| formula | space group | theory | result |
|---|---|---|---|
| orthorhombic Ca2 Mn1 N4 W1 | Pmn21 | r²SCAN | theoretical band gap 2.1 eV |
| monoclinic F6 Li2 Na1 Zn1 | C2/c | r²SCAN | magnetic moment 0.1 μ_B/atom |